| Compound | System | Theory | Remark | Minimum in-plane principal strain applied to the electrode to match the film (positive for tension) [%] | Principal strain ε_max of the electrode constrained to the film lattice (negative if compressive) [%] |
|---|---|---|---|---|---|
| FE Hf0.5Zr0.5O2(001) (Pca2_1) between (001)-oriented nickel plates with no voltage across them | idealized single-domain stack with sharp interfaces, ordered alloy film of 4 cation planes, its in-plane lattice imposed on cubic close-packed Ni, polarization taken as the change from cubic fluorite | r2SCAN+rVV10 | not checked against measurements | -3.2 | 0.8 |
| a shorted capacitor of tetragonal (P4mm) PbZr0.5Ti0.5O3 (001) between Rh-ended RhAl(001) electrodes | 17 cation planes thick, ending in (Zr,Ti)O2, ordered alloy, CsCl-type RhAl strained to fit the film, abrupt single-domain model | r2SCAN+rVV10 | not checked against measurements | -5.2 | -5.2 |
| shorted MIM structure with VN(001) plates and a (001)-oriented P4mm PbTiO3 insulator | 16 cation planes, TiO2-terminated bottom and PbO-terminated top, rock-salt VN electrodes strained to the film, abrupt single-domain model | r2SCAN+rVV10 | not checked against measurements | -5.3 | -5.3 |
| shorted PbZr0.5Ti0.5O3-based FeCAP (P4mm phase, (001) orientation) with Cr(001) electrodes | 16 cation planes thick, ending in (Zr,Ti)O2 below and PbO above, ordered alloy, bcc Cr strained to fit the film, abrupt single-domain model | r2SCAN+rVV10 | not checked against measurements | 0.0 | 0.0 |